First-principles data

[r²SCAN] Ba2Ca2Ag3AuBi4 [Cm] (remark: doubtful: it includes the strain energy of another functional's geometry): energy of mixing from BaCaAu2Bi2 and BaCaAg2Bi2 in the P-3m1 structure = -2.209 meV/atom